When 1T-TiTe2 (P-3m1) is calculated with r2SCAN-L, the near-Fermi-level density of states (DOS, window half-width ≈ 0.2 eV) is 0.461 states/eV per atom and the average Fermi velocity is 3.669 10⁵ m/s.